Simulation summary

## PaAl3 in I4/mmm
r²SCAN results
crystallographic density D_x: 6.48 g cm⁻³
energy above the convex hull of competing phases: 220 meV atom⁻¹
cohesive energy per atom: 4.35 eV per atom
density of states at the Fermi energy: 0.83 per eV per atom

## orthorhombic CoCsO2 in Immm, no. 71
r²SCAN+U results
crystallographic density D_x: 4.53 g cm⁻³
energy above the convex hull of competing phases: 110 meV atom⁻¹

## HgCd(CN)4 in P-43m
r²SCAN results
crystallographic density D_x: 2.67 g cm⁻³
energy above the convex hull of competing phases: 475 meV atom⁻¹
cohesive energy per atom: 4.65 eV per atom

## triclinic Fe2Li7O9 in P1, no. 1
r²SCAN+U results
crystallographic density D_x: 3.44 g cm⁻³
energy above the convex hull of competing phases: 76 meV atom⁻¹